r2SCAN+rVV10 run on O-decorated V_S near the interface between amorphous SiO₂ and monolayer MoS₂, defect depth 1.5 Å from interface 1, host monolayer MoS₂ (remark: one site in one model; not checked against measurements) finished: passivation energy relative to molecular O₂, EF at mid-gap of single-layer MoS₂, negative when exothermic = -4.30 eV, passivation reaction energy (negative if exothermic) from H2O, releasing H2 (Fermi level at mid-gap of monolayer MoS2) = -1.82 eV